Within PBEsol, cubic double perovskite MoNiSr$_{2}$O$_{6}$ (sheared by +3% between the [001] and [110] axes) is found to have a shear stress of 2.342 GPa.
Within PBEsol, Cr$_{2}$CuAgO$_{4}$ (C2/m) (sheared by +6.75% between the [100] and [010] axes) (remark: doubtful) is found to have a shear stress of 1.710 GPa.
Ga$_{2}$NAs (P3m1) (sheared by +3% between the [11-20] and [1-100] axes) was studied in PBE, where its shear stress equals 1.107 GPa.
Ba3ZrTi2O9 (P4/mmm) (+1.5% shear strain between [110] and [001]) was studied in MACE-MPA-0 (machine-learned potential), where its shear stress equals 1.415 GPa.
Within MACE-MPA-0 (machine-learned potential), Ti$_{2}$HfSr$_{3}$O$_{9}$ (P4/mmm) (sheared by +6.75% between the [100] and [001] axes) is found to have a shear stress of 6.544 GPa.